Simulation summary

LDA predicts that trigonal germanium carbide (GeC) [P3m1, no. 156] (at 2 GPa) has a calculated direct band gap of 3.547 eV.